First-principles data

Crystal, Symmetry, Case, Method, Remark, Result
HfZrO4, Pc, "Al on Hf's site next to Ti on Hf's site, polar orthorhombic phase, Hf and Zr in alternate (001) planes, charge 0, spin 1/2, about C1 symmetry, nucleus: Zr with 7 O at 2.05 to 2.34 Å, 3.57 Å from the atom with the most spin", PBEsol on HSE06 geometries, "a lower, rearranged state exists; the isotropic part is numerically unsure by about 3 MHz; the isotropic part lacks core polarization", isotropic ⁹¹Zr hyperfine coupling a 2.90 MHz
a-In–Ga–Zn–O with cation ratio In:Ga:Zn = 2:1:3, -, "O atom (bonded to 1 In and 3 Zn; 3.41 Å from the defect) at an O vacancy holding one H (charge +1; as H on metal; the missing O was bonded to 2 In and 2 Zn; nearest metals Zn at 2.0 Å, In at 2.1 Å, In at 2.4 Å, Zn at 2.5 Å and Zn at 3.5 Å)", r2SCAN, "not checked against measurements; a learned potential made the glass; without the cell's charged background, about 0.2 eV higher per unit of positive charge; with the core hole its sign may differ", initial-state O 1s binding-energy shift (relative to its element's mean in the defect-free film) 0.29 eV; initial-state O 1s binding-energy shift (relative to the same atom without the defect) 0.14 eV
"bare, unpassivated amorphous Al₂O₃", -, "F atom (bonded to W, and to Al of the surface; one of 2 alike) of intact adsorbed WF6, 0.90 nm⁻² coverage", PBEsol ΔSCF on r2SCAN+rVV10 geometries, "its lab check passed, but had no case like this; one small patch, and a learned potential made the glass; partly dissociated, with a bond stretched by over 18%; at best metastable, as a reacted form is lower", "core-level F 1s binding energy (from the vacuum level of the adsorbate-free surface, calibrated to one measured line) 692.23 eV"
amorphous oxide of Ga and Zn in the atomic ratio 1:2, -, "Zn atom (bonded to 5 O; 2.71 Å from the defect) at interstitial H (charge +1; as a hydroxyl; nearest metals Zn at 2.3 Å, Zn at 2.4 Å, Ga at 2.6 Å, Zn at 2.7 Å and Zn at 3.1 Å)", HSE06 on r2SCAN geometries, "such values missed their lab check; a learned potential made the glass; includes a lasting rearrangement of the glass; the sign means little, as η is near 1", quadrupole coupling C_Q of ⁶⁷Zn 8.1 MHz
amorphous oxide of In and Zn in the atomic ratio 1:3, -, "Zn atom (bonded to 5 O; 3.64 Å from the defect) at interstitial H (charge -1; as H on metal; nearest metals Zn at 1.6 Å, Zn at 1.7 Å, Zn at 2.7 Å, In at 2.9 Å and Zn at 3.2 Å)", HSE06 on r2SCAN geometries, such values missed their lab check; a learned potential made the glass; usually not the lowest form at this charge; includes a lasting rearrangement of the glass, quadrupole coupling C_Q of ⁶⁷Zn 28.9 MHz
gas-phase dissociative ionization e⁻ + Hdmamp → (CH3)2NCHC(CH3)2OH⁺ + H + 2 e⁻, -, parent molecule: 1-dimethylamino-2-methyl-2-propanol, CCSD(T)//ωB97X-D3(BJ), -, thermochemical threshold energy at 0 K 9.07 eV
lone Ni adatom on stepped Co(0001) at the B step (triangular microfacet), -, -, r2SCAN+rVV10, this method missed its lab check on metal adatoms, "adsorption energy at the step's foot, from the free atom (negative if bound) -4.500 eV"
wurtzite AlN, P63mc, "vanadium (V, which isn't a vacancy) on Al's site, net spin 2 μB at charge 0 and 3 μB at charge -1", r2SCAN, such values missed their lab check, "relaxation energy (charge 0, from the geometry of charge -1) 0.74 eV; Huang Rhys factor (charge 0, from the geometry of charge -1) 8.4; effective phonon energy (charge 0, along the 0/-1 configuration coordinate) 81 meV; relaxation energy (charge -1, from the geometry of charge 0) 0.70 eV; Huang Rhys factor (charge -1, from the geometry of charge 0) 8.5; effective phonon energy (charge -1, along the 0/-1 configuration coordinate) 74 meV"